{"compound": "gadolinium rhenium silicide (GdRe₄Si₂)", "space_group": "P4₂/mnm", "method": "PBE+U", "lattice parameter along the a axis [Å]": 7.422, "c-axis lattice parameter [Å]": 4.141}
{"compound": "gallium aluminum oxide (GaAlO₃)", "space_group": "R-3", "system": "-0.75% biaxial strain in the (0001) plane", "method": "PBE", "E_strained − E_unstrained [meV per atom]": 1.779, "mean in-plane stress σ∥ (positive = tensile) [GPa]": -3.733}
{"compound": "Ta2Al3C4", "space_group": "P63/mmc", "system": "-2% biaxial strain in the (11-20) plane", "method": "r2SCAN", "εzz (z normal to the (11-20) plane) [%]": 1.431}
{"compound": "gallium aluminum antimonide (Ga₅AlSb₆)", "space_group": "P3m1", "system": "at 3 GPa", "method": "r2SCAN", "mh* (harmonic average over directions) [m_e]": 0.105}
{"compound": "intermetallic CoNi₅Cu₂Al₈", "space_group": "Cmmm", "method": "PET-OMat-S (machine-learned potential)", "shear modulus (VRH average) [GPa]": 68.04, "aggregate Young's modulus Y (VRH) [GPa]": 177.2, "νH": 0.302, "polycrystalline longitudinal sound velocity [km s⁻¹]": 6.381, "isotropic aggregate VS [km s⁻¹]": 3.396, "Debye temperature derived from elastic moduli [K]": 490.3}
{"compound": "Zn₇S₄Se₃", "space_group": "R3m", "method": "Stillinger-Weber (force field)", "cell volume per atom [Å³/atom]": 21.1}
{"compound": "BiScO₃ (bismuth scandate)", "space_group": "I4/mcm", "method": "PBE", "formation energy per atom [eV/atom]": -2.23}
{"compound": "InCu7O4", "space_group": "C2/m", "method": "PBEsol", "remark": "doubtful: the gap is so narrow that the bands may be inverted", "mh* (harmonic average over directions) [m_e]": 1.393}
{"compound": "alpha-quartz silica", "space_group": "P3₂21", "method": "BKS (force field)", "remark": "doubtful", "relative total energy (I-42d phase taken as zero) [meV per atom]": -84.00}
{"compound": "rock-salt scandium nitride", "method": "r2SCAN", "shear modulus (VRH average) [GPa]": 168.4, "aggregate Young's modulus Y (VRH) [GPa]": 399.9, "single-crystal elastic constant C11 [GPa]": 419.0, "single-crystal elastic constant C12 [GPa]": 110.1, "single-crystal elastic constant C44 [GPa]": 178.5}
{"compound": "BaTiS₃ (barium titanium sulfide)", "space_group": "R3m", "method": "PBEsol", "formation energy per atom [eV/atom]": -1.69}
{"compound": "ordered Mg₀.₅Zn₀.₅O", "space_group": "C2/m", "system": "at 2.5 GPa", "method": "r2SCAN", "cell volume per atom [Å³/atom]": 9.4}
{"compound": "intermetallic LaAgZn", "space_group": "P-6m2", "system": "+1% uniaxial strain along [11-20]", "method": "PBE", "c-axis lattice parameter [Å]": 3.663, "crystallographic density Dx [g/cm³]": 7.211, "⟨dNN⟩ [Å]": 2.918, "shortest La–X distance (X in the first shell) [Å]": 3.285, "longest La bond length in the first coordination shell [Å]": 3.663, "average strain perpendicular to the loading direction [%]": -0.421}
{"compound": "silver hafnium molybdenum fluoride (Ag₂HfMoF₁₂)", "space_group": "Cmmm", "system": "+1% uniaxial strain along [010]", "method": "rev-vdW-DF2", "longest Ag bond length in the first coordination shell [Å]": 2.482, "average strain perpendicular to the loading direction [%]": -0.047}
{"compound": "intermetallic Au₂AgSn₃", "space_group": "R-3c", "method": "SevenNet-0 (machine-learned potential)", "K0 [GPa]": 69}
{"compound": "CdI2", "system": "sheet, +2% biaxial strain in its plane", "method": "r2SCAN", "effective mass of electrons [m_e]": 0.50}